Simulation summary

DFT (PBEsol) run on Ti2Mo2C3 (space group R3m), +2% biaxial strain in the (0001) plane, other dimensions held finished: DOS within ~0.2 eV of EF = 0.596 states/eV per atom, strain energy = 16.36 meV/atom, avg. in-plane stress (+ = tension) = 11.29 GPa
DFT (PBEsol) run on PbCaH₄ (space group P6̄m2) finished: DOS within ~0.2 eV of EF = 0.059 states/eV per atom
DFT (LDA) run on ReWS₄ (space group P6̄m2), at p = 2 GPa finished: DOS within ~0.2 eV of EF = 0.572 states/eV per atom, maximum local spin moment = 0.000 Bohr magnetons
DFT (PBEsol) run on tetragonal Pt₂Si, (001) plane strained biaxially by -0.5% finished: DOS within ~0.2 eV of EF = 0.242 states/eV per atom, ⟨vF⟩ = 10.88 10⁵ m/s, strain energy = 0.753 meV/atom, avg. in-plane stress (+ = tension) = -1.689 GPa
vdW-DF-C09 run on TiZrHfN₃ (space group Imm2) finished: DOS within ~0.2 eV of EF = 0.377 states/eV per atom
DFT (PBE) run on AlCuMn₆ (space group P4/mmm), in the Ni₆CuAl lattice (remark: doubtful) finished: DOS within ~0.2 eV of EF = 1.114 states/eV per atom, spin polarization P close to the Fermi level = 37.95 %, maximum local spin moment = 1.653 Bohr magnetons
DFT (PBE) run on MnFe2Co (space group R-3m) (remark: doubtful) finished: DOS within ~0.2 eV of EF = 1.331 states/eV per atom, ⟨vF⟩ = 2.810 10⁵ m/s, spin polarization P close to the Fermi level = -10.85 %, maximum local spin moment = 1.837 Bohr magnetons
DFT (r2SCAN) run on PtCo₃Fe₄ (space group Cmmm) finished: DOS within ~0.2 eV of EF = 0.714 states/eV per atom, spin polarization P close to the Fermi level = -63.22 %, maximum local spin moment = 3.110 Bohr magnetons
PBE+D3(BJ) run on WAsBr (space group P6̄m2), at p = 1.5 GPa finished: DOS within ~0.2 eV of EF = 0.735 states/eV per atom
DFT (LDA) run on NbSTe (space group P6̄m2) finished: DOS within ~0.2 eV of EF = 1.154 states/eV per atom
DFT (r2SCAN) run on HfSi (space group Cmmm), in the TiSi lattice (remark: doubtful) finished: DOS within ~0.2 eV of EF = 0.301 states/eV per atom
DFT (PBEsol) run on SnIn₄Ag₃ (space group Pm) finished: DOS within ~0.2 eV of EF = 0.371 states/eV per atom